Calculated properties

YHf2N3 (P-3m1), (11-20) surface, 9.7 Å film | MVS | density of states within about 0.2 eV of the Fermi energy 0.324 states/eV per atom